GGA-PBEsol gives BaCuGe3 (space group I4mm) (lattice fixed to that of BaAuGe3) a density of electronic states g(E) within roughly 0.2 eV on either side of the Fermi level of 0.271 states/eV per atom.
SevenNet-l3i5 (machine-learned potential) predicts that Cs4TeSeS4 (space group Cm) (remark: without LO-TO splitting) has a highest Γ-point phonon frequency of 351 cm^-1.
PET-OMAD-S (machine-learned potential) gives ScRu6P4 (space group P-6m2) a formation energy from the elements of -0.80 eV per atom.
TPSS gives BeAg2SnTe4 (space group I-42m) (remark: doubtful: it includes the strain energy of another functional's geometry) a formation energy from the elements of -0.11 eV per atom.
r²SCAN predicts that Ca2ThTe4 (space group Cmmm) has a relative permittivity εr (electronic contribution, averaged over directions) of 6.179 and a n∞ (orientational average) of 2.486.
SevenNet-0 (machine-learned potential) gives Y4CuAg3Sn2 (space group Cm) a formation energy from the elements of -0.50 eV per atom.
PET-OMat-S (machine-learned potential) predicts that AlGa3P3As (space group R3m) (remark: without LO-TO splitting) has a highest Γ-point phonon frequency of 430 cm^-1.
HSE12s predicts that A15 V3Sb (remark: without LO-TO splitting) has a highest Γ-point phonon frequency of 292 cm^-1.